Relaxed structures from a DFT study of Al on Si's site near the interface of SiO2 on the polar faces of Al0.25Ga0.75N

They can include metastable forms and reference structures, such as a clean host or a free molecule. Learned potentials proposed many of the starting structures, and made any amorphous part.

A periodic cell (Al41Ga118H12N150O146Si65, charge -1), relaxed in HSE06:
532
Lattice="11.0371 11.4701 0 -11.9201 11.4701 0 0.8757 -0.6175 24.9292" pbc="T T T"
N -2.992 7.174 0.511
N -9.179 8.835 0.457
N 2.306 8.833 0.454
N -3.422 18.642 0.485
N -6.858 11.061 0.605
N 4.626 11.059 0.596
N -2.077 4.155 0.696
N 3.295 5.712 0.728
N 0.16 6.442 0.714
N -6.062 7.931 0.705
N 5.424 7.927 0.696
N -2.516 15.622 0.692
N -5.681 16.358 0.75
N 2.852 17.182 0.732
N -0.279 17.911 0.718
N 5.796 16.359 0.756
N -1.107 1.131 0.94
N 1.034 3.39 0.858
N -0.723 9.559 0.852
N -3.697 10.321 0.868
N 7.787 10.316 0.854
N -10.037 11.883 0.877
N 1.445 11.883 0.873
N -1.548 12.6 0.938
N -4.696 13.372 0.879
N 6.783 13.371 0.877
N 0.594 14.86 0.857
N -1.162 21.031 0.852
N -7.785 14.16 0.961
N 3.693 14.159 0.956
Ga -1.186 7.709 1.242
Ga -7.388 9.298 1.23
Ga 4.096 9.296 1.223
Ga -1.625 19.18 1.238
Ga -0.324 4.696 1.347
Ga -3.452 5.402 1.265
Ga 1.921 7.03 1.272
Ga -4.263 8.511 1.324
Ga 7.223 8.505 1.308
Al -10.424 10.063 1.289
Al 1.056 10.061 1.28
Ga -8.175 12.316 1.327
Ga 3.306 12.313 1.32
Ga -0.765 16.164 1.347
Ga -3.891 16.874 1.252
Ga 1.48 18.5 1.277
Ga -2.466 2.391 1.415
Ga 2.788 3.969 1.432
Al 5.02 6.169 1.38
Al -1.99 10.852 1.445
Al 9.489 10.852 1.443
Ga -5.129 11.554 1.365
Ga 6.354 11.551 1.356
Ga -2.907 13.859 1.414
Ga 2.348 15.437 1.433
Al 4.577 17.639 1.387
Al 0.592 1.652 1.466
Al 0.153 13.121 1.462
Ga -6.011 14.639 1.508
Ga 5.466 14.636 1.508
N -3.442 5.45 3.25
N -1.203 7.72 3.217
N -7.37 9.228 3.229
N 4.111 9.227 3.22
N 1.106 9.982 3.198
N -3.882 16.92 3.24
N -1.643 19.191 3.215
N 0.665 21.453 3.205
N 0.63 1.645 3.326
N -0.307 4.691 3.289
N 5.01 6.218 3.278
N 1.975 7.013 3.255
N -4.318 8.484 3.269
N 7.163 8.483 3.255
N -2.031 10.794 3.316
N 9.448 10.794 3.314
N -5.144 11.559 3.312
N 6.337 11.559 3.304
N -8.191 12.325 3.295
N 3.29 12.325 3.288
N 0.188 13.114 3.323
N -0.748 16.161 3.289
N 4.567 17.689 3.285
N 1.534 18.484 3.261
N 2.81 3.997 3.363
N -2.943 13.875 3.354
N 8.536 13.877 3.355
N -6.008 14.676 3.417
N 5.471 14.676 3.417
N 2.37 15.468 3.364
Ga 1.032 3.439 3.95
Ga -2.084 4.211 3.931
Al 3.265 5.75 3.908
Ga 0.167 6.483 3.877
Ga -2.961 7.222 3.902
Al -6.053 7.988 3.874
Al 5.427 7.988 3.864
Al 2.388 8.759 3.88
Ga -0.691 9.5 3.864
Ga -3.814 10.275 3.923
Ga 7.663 10.273 3.916
Ga -6.902 11.021 3.926
Ga 4.578 11.02 3.919
Ga -9.968 11.798 3.881
Ga 1.513 11.796 3.875
Ga -1.592 12.593 3.93
Ga 9.886 12.594 3.931
Ga 3.684 14.125 3.949
Ga 0.592 14.907 3.947
Ga -2.526 15.681 3.926
Al -5.597 16.448 3.922
Al 5.881 16.446 3.927
Al 2.823 17.22 3.914
Ga -0.275 17.952 3.878
Ga -3.404 18.692 3.895
Al 1.945 20.23 3.889
Ga -1.134 20.971 3.864
Ga -4.707 13.344 3.973
Ga 6.772 13.343 3.971
Ga -7.796 14.127 3.951
N 3.24 5.756 5.805
N 0.19 6.454 5.845
N -6.058 8.028 5.782
N 5.421 8.027 5.771
N 2.411 8.74 5.801
N -0.697 9.512 5.808
N -9.977 11.812 5.824
N 1.502 11.811 5.815
N -5.59 16.446 5.814
N 5.889 16.446 5.819
N 2.796 17.228 5.814
N -0.25 17.925 5.849
N -3.392 18.719 5.844
N 1.968 20.211 5.814
N -1.139 20.984 5.81
N 0.999 3.447 5.878
N -2.032 4.217 5.874
N -2.948 7.249 5.853
N -3.849 10.31 5.877
N 7.629 10.309 5.869
N -6.875 11.009 5.888
N 4.605 11.009 5.877
N -1.596 12.583 5.861
N 9.883 12.585 5.862
N -4.724 13.31 5.904
N 6.756 13.312 5.902
N -7.802 14.121 5.886
N 3.678 14.122 5.883
N 0.559 14.917 5.874
N -2.474 15.686 5.869
Al 1.934 6.983 6.413
Al 4.149 9.255 6.446
Ga -2.037 10.78 6.45
Ga 9.436 10.783 6.444
Al 1.491 18.454 6.423
Ga 0.622 1.625 6.472
Ga 2.786 3.963 6.456
Al -0.289 4.702 6.455
Ga -3.394 5.466 6.52
Ga 5.015 6.252 6.501
Ga -1.165 7.746 6.466
Ga -4.297 8.508 6.5
Ga 7.177 8.508 6.495
Al -7.33 9.255 6.453
Ga 1.064 10.032 6.451
Al -5.148 11.558 6.486
Al 6.329 11.559 6.479
Ga -8.216 12.313 6.479
Ga 3.263 12.311 6.475
Ga 0.181 13.092 6.466
Ga -2.932 13.868 6.455
Ga 8.547 13.87 6.457
Ga -6.019 14.66 6.486
Ga 5.459 14.659 6.489
Ga 2.345 15.429 6.456
Al -0.731 16.168 6.45
Ga -3.836 16.937 6.513
Ga 4.575 17.719 6.504
Ga -1.613 19.216 6.458
Ga 0.619 21.505 6.457
N -0.288 4.675 8.336
N 1.938 6.957 8.303
N -0.73 16.141 8.331
N 1.495 18.435 8.324
N 0.657 1.58 8.412
N 2.817 3.922 8.386
N -1.187 7.774 8.411
N -7.292 9.233 8.364
N 4.189 9.233 8.35
N -10.405 10.097 8.42
N 1.079 10.094 8.404
N -2.026 10.765 8.383
N 9.446 10.77 8.376
N -5.151 11.578 8.379
N 6.329 11.582 8.368
N -8.239 12.357 8.429
N 3.239 12.357 8.42
N 0.213 13.051 8.402
N -2.937 13.856 8.37
N 8.546 13.859 8.373
N -6.048 14.699 8.434
N 5.429 14.702 8.438
N 2.377 15.391 8.387
N -1.638 19.244 8.402
N -3.437 5.447 8.469
N -6.411 6.249 8.495
N 5.065 6.249 8.489
N -4.335 8.483 8.462
N 7.138 8.483 8.455
N -3.877 16.917 8.46
Ga 0.14 6.469 8.947
Ga 2.392 8.753 8.91
Al 3.682 14.144 8.94
Al -7.797 14.15 8.935
Ga -0.319 17.935 8.935
Ga 1.949 20.234 8.914
Ga 1.038 3.397 9.031
Ga -2.053 4.17 9.017
Ga 3.279 5.691 9.032
Ga -3.806 10.284 8.999
Ga 7.664 10.285 8.993
Ga -6.909 11.044 9.025
Ga 4.57 11.041 9.016
Al -9.954 11.845 9.043
Al 1.521 11.839 9.036
Ga -1.602 12.572 8.965
Ga 9.875 12.573 8.971
Ga -4.706 13.383 9.018
Ga 6.774 13.383 9.016
Ga 0.597 14.861 9.028
Ga -2.498 15.638 9.01
Ga 2.843 17.155 9.029
Ga -2.95 7.242 9.106
Ga -0.676 9.542 9.087
Al -5.594 16.425 9.127
Al 5.885 16.423 9.139
Ga -3.404 18.714 9.101
Ga -1.141 21.011 9.071
Al -6.046 8.01 9.152
Al 5.423 8.012 9.156
N 2.377 8.668 10.817
N -7.824 14.196 10.768
N 3.652 14.189 10.775
N -2.037 4.112 10.925
N 0.18 6.49 10.869
N -3.768 10.293 10.914
N 7.704 10.294 10.902
N -1.615 12.59 10.864
N 9.869 12.587 10.871
N -2.478 15.577 10.917
N -0.28 17.962 10.856
N 1.925 20.163 10.851
N 0.995 3.316 10.971
N 3.213 5.714 11.009
N -2.929 7.245 11.043
N -6.938 11.023 11.009
N 4.552 11.03 10.989
N -9.915 11.862 10.992
N 1.549 11.875 10.958
N -4.661 13.386 10.966
N 6.824 13.394 10.957
N 0.556 14.786 10.969
N 2.769 17.196 11.009
N -3.381 18.716 11.039
N -6.125 8.081 11.14
N 5.347 8.082 11.143
N -0.619 9.588 11.078
N -5.592 16.399 11.073
N 5.877 16.403 11.098
N -1.091 21.054 11.065
Al 1.901 6.958 11.215
Al 1.44 18.425 11.168
Al 0.559 1.549 11.544
Ga -0.274 4.681 11.524
Ga -10.303 10.056 11.537
Ga -2.021 10.83 11.532
Ga 9.433 10.835 11.548
Ga -5.114 11.582 11.508
Ga 6.361 11.588 11.501
Ga 3.355 12.45 11.488
Ga -8.102 12.475 11.504
Al 0.118 13.01 11.533
Al -2.89 13.841 11.538
Al 8.59 13.844 11.54
Ga -0.716 16.144 11.513
Ga 2.756 3.892 11.641
Ga 1.233 10.064 11.611
Ga 5.383 14.545 11.579
Ga -6.095 14.559 11.569
Ga 2.315 15.356 11.639
Ga -3.756 16.878 11.648
Ga -3.311 5.41 11.662
Ga -1.122 7.75 11.734
Ga -4.245 8.543 11.677
Ga 7.215 8.55 11.676
Al -7.525 9.336 11.661
Al 3.922 9.357 11.674
Ga -1.587 19.212 11.729
Ga 4.984 6.214 11.801
Ga 4.537 17.689 11.798
O 2.633 9.912 12.962
O -6.863 13.444 13.022
O 4.645 13.472 13.033
O -8.743 9.711 13.12
O 0.267 0.976 13.166
H 2.785 3.741 13.161
O -0.201 12.439 13.155
O -2.603 13.611 13.229
O 8.903 13.623 13.227
H 2.362 15.259 13.163
H -1.367 19.324 13.246
O -0.12 5.154 13.261
H -0.942 7.851 13.257
O -4.982 11.397 13.278
O 6.575 11.469 13.263
O -0.536 16.613 13.251
O -2.804 5.251 13.383
O -3.94 8.924 13.443
O 7.554 8.951 13.429
O -3.22 16.718 13.362
O 5.035 5.88 13.597
O 4.524 17.547 13.627
O 9.129 11.05 13.683
O -2.387 11.05 13.7
Si -1.615 12.562 13.932
Si 9.882 12.566 13.93
Si -3.965 10.417 14.02
Si 7.526 10.442 14.019
Si -1.417 5.245 14.196
Si -1.838 16.702 14.179
O 3.308 7.626 14.338
Al 2.968 9.296 14.648
Si -6.728 13.727 14.635
Si 4.771 13.739 14.648
Si -8.457 9.26 14.703
O 2.801 19.144 14.695
O 4.481 10.085 14.818
O -5.532 14.843 14.761
O 5.915 14.914 14.785
Si 4.117 6.342 14.856
O -7.06 9.994 14.967
Si 3.688 17.811 14.977
O 3.284 14.156 15.147
O -1.322 4.013 15.233
O 2.982 5.208 15.199
O -1.424 6.558 15.183
O -8.192 14.171 15.155
O -1.756 15.471 15.217
O 2.559 16.666 15.229
O -1.837 18.016 15.163
O -0.851 1.459 15.471
O -4.527 10.492 15.545
O 6.984 10.53 15.541
O -6.33 12.461 15.544
O -1.298 12.927 15.471
O 5.221 12.514 15.573
O 1.147 3.217 15.666
O 0.708 14.69 15.697
Si 2.677 3.747 15.801
O -9.597 9.565 15.816
Si 5.399 10.916 15.799
Si 2.247 15.191 15.818
O -3.748 5.582 15.919
O 1.83 9.453 15.924
Si -6.075 10.906 15.862
O -4.177 17.046 15.868
Si -0.415 2.948 16.001
Si -0.86 14.413 16.006
Si -4.816 15.536 16.047
Si 6.667 15.536 16.083
O -6.444 6.541 16.349
O 5.002 6.577 16.261
Si -2.556 6.661 16.312
Si -2.989 18.127 16.271
O 8.633 8.253 16.516
O -2.889 8.246 16.575
O -1.01 21.121 16.642
O -0.625 9.651 16.726
O -3.805 14.48 16.738
O 7.694 14.474 16.736
O -6.024 15.747 17.106
Si 0.918 9.363 17.212
O 5.486 15.713 17.184
Si 0.517 20.865 17.154
Si 9.461 9.383 17.345
O 4.932 10.573 17.315
O 2.924 3.801 17.377
Si -2.063 9.378 17.411
O -6.51 10.575 17.373
O 2.53 15.251 17.386
O -0.86 3.033 17.569
Si 5.546 5.782 17.594
O 8.598 10.725 17.64
O -1.321 14.513 17.569
O -2.941 10.72 17.692
Si 5.138 17.209 17.686
O -2.481 17.632 17.727
O -2.028 6.161 17.761
O 0.629 19.405 17.901
O 0.977 7.914 18.004
Si -2.415 2.948 18.07
Si -2.875 14.433 18.072
O -10.061 10.534 18.234
O 1.369 10.51 18.302
O 6.883 6.28 18.439
O -4.574 6.255 18.52
Si 3.112 4.615 18.733
O 4.357 5.651 18.674
Si 2.672 16.064 18.749
O 3.933 17.086 18.745
O -2.044 20.377 18.842
Si -3.06 5.754 18.939
O -1.675 8.905 18.916
Si -6.544 11.011 18.924
Si 4.919 11.002 18.864
O 8.424 13.042 18.868
O -3.065 13.063 18.884
Si -3.536 17.247 18.895
O 1.808 5.524 19.028
Si -3.473 11.516 19.016
Si 8.008 11.495 18.959
O 1.371 17.004 18.966
O -2.9 4.142 19.07
O -7.455 12.345 19.098
O 4.02 12.344 19.087
O -3.372 15.637 19.056
O 6.439 11.392 19.19
Si 1.352 7.048 19.327
O -5.042 11.423 19.272
Si 0.919 18.527 19.261
O 3.409 3.426 19.781
O -7.048 9.719 19.788
O 4.424 9.726 19.765
Si -10.246 11.096 19.757
Si 1.218 11.073 19.811
O 2.917 14.878 19.805
O 2.095 1.173 19.966
O 2.591 7.796 20.047
O 1.647 12.622 20.006
O 2.136 19.274 20.015
Si -8.34 13.321 20.06
Si 3.131 13.299 20.066
Si -1.555 9.836 20.241
Si 9.944 9.838 20.175
O 11.181 10.866 20.183
O -0.375 18.348 20.243
O -2.586 6.46 20.308
O 0.088 6.861 20.348
O -2.826 10.814 20.327
O -0.303 10.842 20.276
O 8.649 10.777 20.266
O -3.056 17.972 20.255
Si -8.23 9.096 20.711
Si 3.265 9.1 20.717
O -9.348 10.258 20.804
O 2.144 10.253 20.85
Si -1.768 18.588 21.024
Si -1.319 7.108 21.085
O -1.892 20.179 21.309
O -1.481 8.696 21.365
O -7.577 13.352 21.482
O 3.919 13.351 21.475
O -6.141 11.21 22.112
O 5.356 11.211 22.104
O -7.852 8.646 22.233
O 3.653 8.659 22.244
O -1.851 17.921 22.532
O -1.402 6.452 22.596
Si -6.681 12.632 22.592
Si 4.807 12.628 22.587
O 5.357 4.201 23.235
O -5.348 8.637 23.184
O 6.157 8.634 23.181
O 4.914 15.672 23.24
O 0 4.283 23.3
O 1.572 7.31 23.262
O -0.448 15.765 23.297
O 1.115 18.784 23.267
O -1.268 1.921 23.394
O -2.699 4.098 23.402
O 2.761 4.701 23.357
O -4.091 6.252 23.421
O 7.399 6.254 23.406
O -5.488 13.414 23.367
O -1.702 13.39 23.389
O 5.992 13.415 23.37
O -3.139 15.565 23.396
O 2.318 16.173 23.359
O 1.548 0.872 23.521
Ga -5.462 10.376 23.545
Ga 6.026 10.373 23.538
O 1.107 12.337 23.52
O 4.681 6.613 23.557
O -2.771 8.325 23.609
O 8.74 8.327 23.578
Si 2.717 8.376 23.555
O -1.148 10.34 23.65
O 10.342 10.345 23.641
O -3.718 10.903 23.6
O 7.77 10.903 23.592
O 4.23 18.085 23.563
Si 2.264 19.847 23.558
Ga 1.199 5.572 23.687
Si -2.538 6.74 23.707
O -9.451 9.865 23.686
O 2.024 9.857 23.694
O -7.798 12.144 23.739
O 3.685 12.133 23.728
Ga -4.902 15.185 23.729
Ga 6.575 15.186 23.733
Ga 0.758 17.042 23.693
Si -2.965 18.211 23.672
Si -1.268 3.464 23.809
Si -1.707 14.932 23.806
Ga -0.197 0.59 23.889
Si 4.21 5.078 23.857
Si -5.335 7.237 23.86
Si 6.154 7.233 23.852
Ga -0.638 12.054 23.886
Si 3.766 16.548 23.862
Si -2.619 9.851 24.03
Si 8.871 9.85 24.016
Si -9.196 11.417 24.049
Si 2.285 11.412 24.044
H 1.937 2.754 24.764
H 0.097 9.04 24.762
H -3.858 12.72 24.785
H 7.623 12.724 24.783
H 1.498 14.223 24.764
H -0.341 20.514 24.763
H -6.817 13.575 24.877
H 4.663 13.577 24.873
